DFT results

| formula | symmetry | system | functional | remark | result |
|---|---|---|---|---|---|
| NbWMo2Se8 | P-6m2 | S substituting for Se (site 4 of 4), 1 in 24 | GFN1-xTB (tight binding) | doubtful: it relaxed to a cell whose proportions differ from the given one's by over 8% | density of states within about 0.4 eV of the Fermi level 0.338 states/eV per atom |
| C15 HfV2 | - | - | r2SCAN | doubtful | density of states within about 0.4 eV of the Fermi level 1.907 states/eV per atom |
| IrPt7 | Cmmm | Ag substituting for Ir, 1 in 4 | PBEsol | - | density of states within about 0.4 eV of the Fermi level 1.414 states/eV per atom |
| Ti3TaSi8 | Cm | substitutional hafnium impurity at the titanium site (site 1 of 2), 1 in 6 | PBE | - | density of states within about 0.4 eV of the Fermi level 0.337 states/eV per atom |
| NbWS3Te | P3m1 | neutral tungsten antisite on the niobium site, under +0.8% of biaxial strain in the (0001) plane (on the ordered crystal's own axes), 24-atom cell | rev-vdW-DF2 | doubtful | density of states within about 0.4 eV of the Fermi level 0.335 states/eV per atom |
| L10 PtPd | - | substitutional lead impurity at the platinum site, under -0.5% of biaxial strain in the (001) plane, 6.25% Pb | PBEsol | doubtful | density of states within about 0.4 eV of the Fermi level 1.391 states/eV per atom |
| Ir2PdNiGe4 | Pm | - | PW91 | - | density of states within about 0.4 eV of the Fermi level 0.281 states/eV per atom |
| Zr2S3Se | P3m1 | neutral Zr interstitial, 24-atom cell | revTPSS | - | density of states within about 0.4 eV of the Fermi level 0.462 states/eV per atom |
| HfTaC2 | P4/mmm | neutral C vacancy (next to 4 Hf and 2 Ta), 32-atom cell | SCAN | - | density of states within about 0.4 eV of the Fermi level 0.256 states/eV per atom |
| NbTiS4 | P-6m2 | neutral S vacancy (next to 3 Ti), 24-atom cell | r2SCAN+D3(BJ) | doubtful: the cells may differ in a second way, such as a distortion that only some of them made, so their differences needn't come from the stated change | density of states within about 0.4 eV of the Fermi level 0.419 states/eV per atom |
| Ni3Fe | I4/mmm | substitutional gallium impurity at the iron site, 1 in 8 | PBEsol | - | density of states within about 0.4 eV of the Fermi level 0.996 states/eV per atom; spin polarisation near the Fermi level -49.91 %; net spin moment of the cell 31.86 μB; largest spin moment on one atom 2.739 μB |
| MoCoSi | F-43m | - | PBEsol | doubtful | density of states within about 0.4 eV of the Fermi level 1.066 states/eV per atom; spin polarisation near the Fermi level 22.08 % |
| CSi3 | P3m1 | neutral silicon vacancy (site 5 of 6), under -0.5% of biaxial strain in the (0001) plane, 32-atom cell | r2SCAN | doubtful | density of states within about 0.4 eV of the Fermi level 0.166 states/eV per atom |
| ordered Sn0.25Si0.25Ge0.5 | R3m | neutral fluorine in an interstitial position, 32-atom cell | PBEsol | - | density of states within about 0.4 eV of the Fermi level 0.102 states/eV per atom |
| zirconium diarsenide (ZrAs2) | Pnma | - | LDA | - | density of states within about 0.4 eV of the Fermi level 0.191 states/eV per atom |
| Ti6TaNbSi8 | Cmmm | - | PW91 | - | density of states within about 0.4 eV of the Fermi level 0.590 states/eV per atom |
| Zr3VN4 | P4/mmm | - | PBE | - | density of states within about 0.4 eV of the Fermi level 0.290 states/eV per atom; largest spin moment on one atom 1.922 μB |
| Ti4InAlC2 | P-6m2 | neutral titanium vacancy (site 2 of 2), 32-atom cell | PBEsol | - | density of states within about 0.4 eV of the Fermi level 0.532 states/eV per atom |
| ZrTaSi2 | R-3m | Ti substituting for Zr, 1 in 7 | PBE | - | density of states within about 0.4 eV of the Fermi level 0.521 states/eV per atom |
| TaNbW2S8 | P1 | substitutional scandium impurity at the tungsten site (site 2 of 2), 1 in 4 | LDA | - | density of states within about 0.4 eV of the Fermi level 0.465 states/eV per atom |
| Ba2LiOsO6 | Fm-3m | W substituting for Os, 1 in 4 | LDA | doubtful | density of states within about 0.4 eV of the Fermi level 0.237 states/eV per atom |
| ordered NbAs0.5P0.5 | Imm2 | - | revPBE | - | density of states within about 0.4 eV of the Fermi level 0.276 states/eV per atom |
| Ti2GeSi3 | C2 | - | r2SCAN | - | density of states within about 0.4 eV of the Fermi level 0.332 states/eV per atom |
| delta3-molybdenum mononitride | - | substitutional titanium impurity at the molybdenum site (site 1 of 2), 1 in 16 | PBE | - | density of states within about 0.4 eV of the Fermi level 0.421 states/eV per atom |
| Ge2InSbTe5 | P3m1 | - | rev-vdW-DF2 | - | density of states within about 0.4 eV of the Fermi level 0.322 states/eV per atom |
| C15 MgZn2 | Fd-3m | neutral magnesium vacancy, 24-atom cell | PBE | - | density of states within about 0.4 eV of the Fermi level 0.287 states/eV per atom |
| Co4HfZrSi4 | P4/mmm | Ge substituting for Si (site 2 of 2), 25% Ge | AM05 | - | density of states within about 0.4 eV of the Fermi level 0.578 states/eV per atom |
| MoVTe4 | P-6m2 | neutral vanadium vacancy, 24-atom cell | rev-vdW-DF2 | - | density of states within about 0.4 eV of the Fermi level 0.441 states/eV per atom; net spin moment of the cell 0.002 μB; largest spin moment on one atom 0.001 μB |
| Si8C7Ge | Pm | - | PBE+D3(BJ) | - | density of states within about 0.4 eV of the Fermi level 0.083 states/eV per atom |
| ordered Hf0.8Zr0.2N | Cm | - | r2SCAN | - | density of states within about 0.4 eV of the Fermi level 0.299 states/eV per atom |
| Si2CGe | R3m | under +0.5% of biaxial strain in the (0001) plane (on the ordered crystal's own axes) | WC | - | density of states within about 0.4 eV of the Fermi level 0.207 states/eV per atom |
| LaCuGa3 | I4mm | neutral lanthanum vacancy, 25-atom cell | r2SCAN | - | density of states within about 0.4 eV of the Fermi level 0.359 states/eV per atom |